DFT (r2SCAN) predicts that AlHfRh₂ [I4/mmm, #139] has a bulk modulus B0 of 205 GPa.

DFT (r2SCAN) predicts that Al₄Co₅Nb [P4/mmm, #123] has a bulk modulus B0 of 166 GPa.

r2SCAN+rVV10 gives C₆H₄AgNO₂ [P2₁/c, #14] a bulk modulus B0 of 30 GPa.

DFT (r2SCAN) predicts that Zn₂Au₂CaBa [P3̄m1, #164] has a bulk modulus B0 of 50 GPa.

DFT (r2SCAN) gives InAg₂Ca₂ [P4/mbm, #127] a bulk modulus B0 of 45 GPa.

DFT (r2SCAN) predicts that Cu₂SrBaO₄ [Amm2, #38] has a bulk modulus B0 of 93 GPa.

r2SCAN+rVV10 predicts that NbTiCu₆Te₈ [P4̄m2, #115] has a bulk modulus B0 of 35 GPa.

DFT (r2SCAN) predicts that MgSr₂Ba [I4/mmm, #139] has a bulk modulus B0 of 13 GPa.